Computed values

formula, space group, measured, method, remark, E_form [eV atom⁻¹]
ordered SnS0.5Se0.5, #160, -, RPA@r²SCAN, doubtful: it includes the strain energy of another functional's geometry, -0.39
UFe2P2, #129, -, DFT-PBEsol, -, -0.90
Sn2ZrSeTe5, P3m1, -, DFT (LDA), doubtful: it includes the strain energy of another functional's geometry, -0.38
YSc5SiSe3S2, #8, -, optB88-vdW, doubtful: it includes the strain energy of another functional's geometry, -1.81
TiSe (titanium monoselenide), #194, "TiSe (phase not stated): formation enthalpy = -222 kJ/mol (298.15 K, provisional value, uncertainty 42 kJ/mol, phase homogeneity range uncertain, calorimetry)", DFT (LDA), -, -1.25
Bi3S3Te2, I4/mmm, -, r²SCAN-L, doubtful: it includes the strain energy of another functional's geometry, -0.06
Ti5C3P2, #166, -, PET-OMAD-S (machine-learned potential), -, -1.11
Ba4AgP, #10, -, PET-OMat-S (machine-learned potential), -, -0.46
LaLuAg2O6, #155, -, BEEF-vdW, -, -1.65
MgSc3O, #65, -, DFT-PBEsol, -, -1.29
BaPbMnO4, I4mm, -, DFT-PBEsol, doubtful: it relaxed to a cell whose proportions differ from the given one's by over 8%, -1.96
Nb3Ir3Ge2Si, #189, -, DFT-HSE06, doubtful: it includes the strain energy of another functional's geometry, -0.72
GeBiTe3, P-31m, -, DFT (LDA), doubtful: it includes the strain energy of another functional's geometry, -0.10
SrCaFeN2, C2/m, -, PET-OMat-S (machine-learned potential), not the ground state, -0.70
Mg2NaAlSe4, #121, -, MACE-MPA-0+D3(BJ) (machine-learned potential), doubtful: it relaxed to a cell whose proportions differ from the given one's by over 8%, -1.13
WMo4Ni, P3m1, -, SevenNet-0 (machine-learned potential), -, 0.05